Computed values

Compound & Space group & Case & Theory & Remark & Result \\
\hline
m-ZrO$_2$ & - & complex of H in an interstitial position and an O interstitial ($\mathrm{H_{i}}$–$\mathrm{O_{i}}$), charge 0, spin 1/2, about C1 symmetry, nucleus: O with 3 Zr at 2.04 to 2.13 Å, 2.38 Å from the atom with the most spin & HSE06 & this charge is never the stable one & ¹⁷O HFC principal value A$_{ii}$ (lowest in magnitude) -11.2 MHz; oxygen-17 hyperfine interaction tensor eigenvalue with the middle absolute value -11.6 MHz; principal component of A(¹⁷O) with the largest absolute value -47.9 MHz; core-polarization contribution to the ¹⁷O isotropic hyperfine coupling constant 10.1 MHz \\
interstitial O in amorphous In-Ga-Zn oxide (In:Ga:Zn = 5:1:6) & - & charge 0, as a peroxide ion, with O bonded to Ga at 1.88 Å, Zn at 1.98 Å, and O bonded to Zn at 1.98 Å, Zn at 2.01 Å & r²SCAN & a learned potential made the glass & length of the O-O bond 1.501 Å; highest harmonic vibrational frequency of the defect atoms (host fixed) 845 1/cm; average net Bader charge on that O -0.71 e \\
gas-phase insertion reaction of SiH$_2$ with WOF$_4$ giving WO(SiH$_2$F)F$_3$ & - & - & PW6B95-D3(BJ)//ωB97X-D3(BJ) & the same calculation in ωB97M-V missed its lab check on transition metals' reaction enthalpies & enthalpy of reaction at 298 K -226.2 kJ mol⁻¹ \\
Co(CO)$_3$ adsorbate on the silicon-terminated (111) face of CoSi$_2$ already covered by 16.1 additional silicon atoms per square nanometer & - & periodic surface cell of 1.12 square nanometres & rev-vdW-DF2 & - & q$_{Bader}$(ads) -0.97 e; ΔWF on adsorption 0.23 eV; wavenumber of the stiffest harmonic adsorbate mode 2012 1/cm \\
IrAl & Pm$\bar{3}$m & randomly distributed Ir vacancies, 12% of Ir sites, equivalent to 6.1 per 100 total lattice sites & LDA on PBEsol geometries & - & density of states at the Fermi level 0.19 states/(eV atom) \\
α-PbO2-type TiO2 with 1 C for Ti in 8 formula units & - & stress-free, space group P1 & r2SCAN+rVV10 & not checked against measurements; the α-PbO2-type cell's phonons weren't tested & average bond length at the Ti sites 1.917 Å; effective number of neighbours coordinating titanium 5; average bond length at the C sites 1.291 Å; effective number of neighbours coordinating carbon 3 \\
O vacancy near the interface of amorphous HfO$_2$ on one-layer MoS$_2$ & - & 4.2 Å from interface 1 in a-HfO$_2$, coordinated by 3 Hf & HISS & one site in one model; one charge is only metastable; a lower structure may be missing; the same calculation in HSE06 missed its lab check & ε(+2/+1) − E$_{VBM}$ (monolayer MoS$_2$) 2.93 eV; ε(+2/0) − E$_{VBM}$ (monolayer MoS$_2$) 2.92 eV \\
Si2N2O & Cmc21 & vacancy of O next to a vacancy of O, charge +1, spin 1/2, about Cs symmetry, nucleus: O with 2 Si at 1.63 to 1.64 Å, 3.68 Å from the atom with the most spin, mean of 2 alike & r2SCAN on HSE06 geometries & this charge is never the stable one & eQV_zz/h at the ¹⁷O nucleus -5.49 MHz; net spin within the atom's Voronoi cell 0.003 electrons \\
one Cl atom replacing one O atom in a-InGaZnO$_4$ & - & E$_F$ at CBM, vs. ½Cl$_2$ and ½O$_2$, original O-site coordination: 1 Zn (1.91 Å) + 3 In (2.16, 2.16, 2.29 Å) & DD-PBE0 & a learned potential made the glass; not checked against measurements; one site in one model & E$_{form}$, charge state +1 3.07 eV; E$_{form}$, charge state -1 4.06 eV \\
wurtzite-type Zn$_{0.67}$Mg$_{0.33}$O containing Sc at 4.17% of cation sites and charge-balancing cation vacancies at 2.08% of cation sites & - & fully relaxed Zn$_{29}$Mg$_{16}$Sc$_2$O$_{48}$ supercell, one special quasi-random structure & r2SCAN+rVV10 & - & effective number of nearest neighbors of Zn 4.0; d$_{mean}$(Zn), bond length 1.970 Å; effective number of nearest neighbors of Mg 4.0; d$_{mean}$(Mg), bond length 1.966 Å; effective number of nearest neighbors of Sc 4.1; d$_{mean}$(Sc), bond length 2.013 Å \\
gaseous Mo(OMe)3 & - & name: trimethoxomolybdenum & ωB97M-V//ωB97X-D3(BJ) & - & multiplicity of the electronic ground state 4 \\
O interstitial in amorphous In-Ga-Zn-O (In:Ga:Zn = 2:1:1) & - & at a site where it rests at charge 0 as a peroxide ion, with O bonded to In at 2.25 Å, In at 2.30 Å, In at 2.63 Å, and O bonded to In at 2.18 Å, In at 2.29 Å, In at 2.30 Å & DD-PBE0 & a learned potential made the glass; not checked against measurements, and a related check on crystals missed; a single hole may be bound too weakly; one site in one model; includes a lasting rearrangement of the glass & acceptor level (0/1-) below E$_c$ 0.78 eV; double acceptor level (1-/2-) below E$_c$ 2.02 eV; acceptor level (0/1-) above E$_v$ 2.33 eV; double acceptor level (1-/2-) above E$_v$ 1.08 eV \\